Calculated properties

crystal & symmetry & method & highest zone-centre vibration of the computed cell [cm⁻¹] \\
\hline
CaAlBSnO6 & R3 & SevenNet-0 (machine-learned potential) & 1068 \\